Simulation summary

Compound  Space group  Theory  Result
orthorhombic C₈H₂₀N₂O₂Sn  #41  r2SCAN+rVV10  hole effective mass along the a axis 1.7 m_e; c-axis hole effective mass 1.7 m_e; effective mass of holes in the b direction 5.0 m_e
monoclinic Mn₂NiO₆  #12  r2SCAN+U+rVV10  effective mass of holes in the b direction 3.1 m_e; hole effective mass along the a axis 3.1 m_e; m_h* (⊥ ab plane) 12 m_e
trigonal VCrNaCl₆  #163  r2SCAN+U  hole effective mass in the ab plane 33 m_e; c-axis hole effective mass 29 m_e
trigonal SrCsAsCl₆  #149  r2SCAN+rVV10  hole effective mass in the ab plane 24 m_e; c-axis hole effective mass 8.3 m_e
hexagonal MoW₃Te₆Se₂  #187  r2SCAN+rVV10  hole effective mass in the ab plane 0.50 m_e; c-axis hole effective mass 23 m_e
monoclinic PdYF₇  #14  r²SCAN  effective mass of holes at 16° to the bc-plane normal 4.1 m_e; effective mass of holes in the b direction 7.9 m_e; effective hole mass along a direction tilted 16° from the c axis 11 m_e
rhombohedral Sn₂Ru₃Nb₂  #160  r²SCAN  hole effective mass in the ab plane 1.0 m_e; c-axis hole effective mass 0.51 m_e
Ba3BiRuIrO9  Cc  r²SCAN  effective mass of holes in the b direction 4.1 m_e; m_h* normal to the bc plane 5.7 m_e
K5CrCl8  Cmmm  r2SCAN+U+rVV10  c-axis hole effective mass 7.7 m_e; hole effective mass along the a axis 39 m_e
orthorhombic SrZnOS (strontium zinc oxysulfide)  #63  r²SCAN  c-axis hole effective mass 0.41 m_e; effective mass of holes in the b direction 1.4 m_e; hole effective mass along the a axis 1.7 m_e
orthorhombic MgAcH₅  #63  r²SCAN  c-axis hole effective mass 0.57 m_e; hole effective mass along the a axis 0.83 m_e; effective mass of holes in the b direction 4.5 m_e
LiH3As2O7  C2/m  r²SCAN  m_h* normal to the bc plane 12 m_e; c-axis hole effective mass 21 m_e
SrCa2RhO6  P21/c  r²SCAN  effective hole mass along a direction tilted 13° from the c axis 9.4 m_e; effective mass of holes in the b direction 20 m_e; effective mass of holes at 13° to the bc-plane normal 50 m_e
tetragonal BaTaO₂N (barium tantalum oxynitride)  #123  r²SCAN  hole effective mass in the ab plane 1.2 m_e; c-axis hole effective mass 0.16 m_e
orthorhombic C₈H₇F₃O  #19  r2SCAN+rVV10  hole effective mass along the a axis 1.1 m_e
K2PtTeSe  Imm2  r2SCAN+rVV10  hole effective mass along the a axis 0.79 m_e; c-axis hole effective mass 1.9 m_e; effective mass of holes in the b direction 8.9 m_e